bare m-HfO2(-111) surface, I atom (bonded to Hf, and to Hf of the surface; I-Hf 2.95 Å, I-surface Hf 3.03 Å) of intact adsorbed HfI4, surface coverage 0.76 nm⁻²; r2SCAN on r2SCAN+rVV10 geometries; Bader charge of I (ground state) -0.57 e; Bader charge of I (with the core hole, counting its charge) 0.06 e; adsorbate's gain of Bader electrons with the core hole (which overstates the charge transfer) 0.21
adsorbate-free Cu (111) facet, I atom (bonded to 3 Cu of the surface; one of 3 alike) of reacted InI3 (split into In (on Cu) and 3 × I (on Cu)), surface coverage 1.14 nm⁻²; r2SCAN on r2SCAN+rVV10 geometries (remark: other products may be lower); Bader charge of I (ground state) -0.35 e; Bader charge of I (with the core hole, counting its charge) 0.03 e; adsorbate's gain of Bader electrons with the core hole (which overstates the charge transfer) 0.74; range of the initial-state I 3d5/2 shifts over the like atoms (highest less lowest) 0.05 eV
PtAl2 in Fm-3m, #225, iodine interstitial, minimum-energy configuration, I_Pt plus kicked-out Pt, I coordination 8 Al + 1 Pt, off-lattice host Pt; r²SCAN; Bader charge of I -1.11 e; Bader volume of I 34.2 Å³
clean (100) surface of TiN, I atom (bonded to Ti of the surface) of reacted SiI4 (split into I3Si (on Ti) and I (on Ti)), surface coverage 0.86 nm⁻²; r2SCAN on r2SCAN+rVV10 geometries (remark: other products may be lower); Bader charge of I (ground state) -0.63 e; Bader charge of I (with the core hole, counting its charge) 0.01 e; adsorbate's gain of Bader electrons with the core hole (which overstates the charge transfer) 0.48